First-principles data

Crystal; System; Functional; Remark; Result
amorphous In-Ga oxide (In:Ga = 1:5); "Ga atom (bonded to 4 O; 3.12 Å from the defect) at an O vacancy with one H 4.1 Å away (charge +1; as H on metal; the missing O was bonded to 3 Ga; the metals nearest to the vacant site are Ga at 2.2 Å, Ga at 2.6 Å, Ga at 2.9 Å, Ga at 3.1 Å and Ga at 3.1 Å)"; r²SCAN; "such values missed their lab check; a learned potential made the glass"; "⁷¹Ga C_Q -16.8 MHz; asymmetry parameter η of the electric field gradient tensor 0.23"
amorphous In-Ga-Zn oxide (In:Ga:Zn = 1:2:1); "Ga atom (bonded to 4 O; 3.84 Å from the defect) at an O vacancy holding one H (charge +1; as H on metal; the missing O was bonded to 2 In and 1 Ga; nearest metals Ga at 1.9 Å, In at 2.3 Å, In at 2.3 Å, Zn at 3.0 Å and In at 3.7 Å)"; HSE06 on r2SCAN geometries; "such values missed their lab check; a learned potential made the glass"; ⁷¹Ga C_Q 12.0 MHz
amorphous In-Ga-Zn-O (In:Ga:Zn = 3:2:1); "Ga atom (bonded to 4 O; 2.85 Å from the defect) at interstitial H (charge -1; as a hydroxyl; nearest metals In at 2.6 Å, Ga at 2.6 Å, In at 2.6 Å, In at 2.6 Å and Ga at 2.9 Å)"; r²SCAN; "such values missed their lab check; a learned potential made the glass; it may ionize in a larger cell; metals trap two of the electrons, and in HSE06 such forms are almost never as stable as charge +1; the sign means little, as η is near 1"; "⁷¹Ga C_Q 18.7 MHz; asymmetry parameter η of the electric field gradient tensor 0.91"
amorphous Ga-Zn-O with Ga:Zn = 2:1; "Ga atom (bonded to 4 O; 3.74 Å from the defect) at interstitial H (charge -1; as a hydroxyl; nearest metals Ga at 2.4 Å, Zn at 2.7 Å, Ga at 2.8 Å, Ga at 3.0 Å and Ga at 3.0 Å)"; r²SCAN; "such values missed their lab check; a learned potential made the glass; metals trap two of the electrons"; "⁷¹Ga C_Q 17.8 MHz; asymmetry parameter η of the electric field gradient tensor 0.28"
amorphous Ga-Zn-O with Ga:Zn = 5:1; "Ga atom (bonded to 4 O; 3.41 Å from the defect) at an O vacancy holding two H (charge +2; as one H on metal and a hydroxyl; the missing O was bonded to 2 Ga and 1 Zn; nearest metals Ga at 1.8 Å, Ga at 2.1 Å, Zn at 2.5 Å, Ga at 2.9 Å and Ga at 3.1 Å)"; r²SCAN; "such values missed their lab check; a learned potential made the glass; the sign means little, as η is near 1"; "⁷¹Ga C_Q -23.0 MHz; asymmetry parameter η of the electric field gradient tensor 0.91"
amorphous Ga-Zn oxide (Ga:Zn = 1:1); Ga atom (bonded to 4 O at 1.84 to 1.88 Å), defect-free, quenched sample 5; HSE06 on r2SCAN geometries; "such values missed their lab check; a learned potential made the glass"; ⁷¹Ga C_Q 18.2 MHz
amorphous In-Ga-Zn-O (In:Ga:Zn = 2:3:1); "Ga atom (neighbours O at 1.84, 1.85 and 1.86 Å; H at 1.56 Å; nearest metal Ga at 3.13 Å; 1.56 Å from the defect) at an O vacancy holding two H (charge 0; as two H on metals; the missing O was bonded to 1 In and 2 Ga; nearest metals Ga at 2.0 Å, In at 2.1 Å, Ga at 2.5 Å, In at 3.0 Å and Ga at 3.4 Å)"; LAK on r2SCAN geometries; "such values missed their lab check; a learned potential made the glass"; "⁷¹Ga C_Q 17.0 MHz; asymmetry parameter η of the electric field gradient tensor 0.87"
amorphous In-Ga-O with In:Ga = 1:2; "Ga atom (bonded to 5 O; 3.40 Å from the defect) at an O vacancy (charge 0; the missing O was bonded to 2 In and 1 Ga; nearest metals Ga at 1.6 Å, In at 1.7 Å, In at 2.7 Å, In at 2.9 Å and Ga at 3.4 Å)"; LAK on r2SCAN geometries; "such values missed their lab check; a learned potential made the glass"; ⁷¹Ga C_Q 16.7 MHz
amorphous form of Ga₂O₃; "Ga atom (bonded to 4 O; 2.96 Å from the defect) at interstitial H (charge -1; as H on metal; nearest metals Ga at 1.6 Å, Ga at 1.9 Å, Ga at 2.9 Å, Ga at 3.0 Å and Ga at 3.4 Å)"; HSE06 on r2SCAN geometries; "such values missed their lab check; a learned potential made the glass; usually not the lowest form at this charge; includes a lasting rearrangement of the glass"; ⁷¹Ga C_Q -21.3 MHz
amorphous In-Ga-Zn-O (In:Ga:Zn = 1:3:6); "Ga atom (bonded to 4 O; 3.73 Å from the defect) at an O vacancy holding one H (charge +1; as H on metal; the missing O was bonded to 1 Ga and 3 Zn; nearest metals Ga at 1.7 Å, Zn at 2.0 Å, Zn at 2.1 Å, Zn at 2.6 Å and Zn at 3.4 Å)"; r²SCAN; "such values missed their lab check; a learned potential made the glass"; "⁷¹Ga C_Q 19.4 MHz; asymmetry parameter η of the electric field gradient tensor 0.73"
amorphous In-Ga-O with In:Ga = 3:1; Ga atom (bonded to 5 O at 1.95 to 2.04 Å), quenched structure 5, no defects; r²SCAN; "such values missed their lab check; a learned potential made the glass"; "⁷¹Ga C_Q 15.5 MHz; asymmetry parameter η of the electric field gradient tensor 0.26"
amorphous Ga-Zn-O with Ga:Zn = 1:2; Ga atom (bonded to 4 O at 1.84 to 1.95 Å), quenched structure 5, no defects; HSE06 on r2SCAN geometries; "such values missed their lab check; a learned potential made the glass"; ⁷¹Ga C_Q 22.7 MHz